Formula & Method & Spin moment of Fe [μB] \\
\hline
orthorhombic FeO$_{3}$Y & r²SCAN+D3 & 3.80 \\